DFT results

Formula; Symmetry; Functional; Average electron effective mass [m0]
Cs4Na2Li2TeSe3; Fmm2; DFT (LDA); 0.23